Simulation summary

We ran r2SCAN on O9 Sc1 Sn2 Sr3 (P-3m1) and found that its states at Fermi level with spin-orbit coupling is 0.34 per eV per atom.